DFT results

PBEsol+D3 predicts that I4 S1 Se1 Sr4 in C2/m (remark: doubtful: it includes the strain energy of another functional's geometry) has a Sr2SI2–Sr2SeI2 mixing energy (P-3m1 endmembers as reference) of 2.024 meV/atom.